First-principles data

crystal, symmetry, system, theory, remark, net magnetic moment μ [μ_B/atom], experiment
MgYFe4, F-43m, -, HSE06 hybrid DFT, -, 1.66, -
Co3Si, Fm-3m, -, r2SCAN+rVV10, -, 1.05, -
L10 MnPd, -, -, OFR2, not the ground state, 2.24, -
SnMn2S6, P-3m1, -, rVV10, -, 0.66, -
Hf2MnVPt4, Cmmm, on the lattice of Mo2MnVPt4, N12, -, 0.28, -
Na2InRhCl6, R3, -, mBEEF, -, 0.20, -
Fe2Sb2O7, C2/m, with the lattice vectors of Fe2As2O7, PBEsol+SOC, -, 0.75, -
ScCo2Sn, Fm-3m, -1.5% biaxial strain in the (001) plane, DFT (PBEsol), -, 0.26, unstrained ScCo2Sn (Fm-3m): saturation moment per atom 0.255 μB (at 4.2 or 5 K)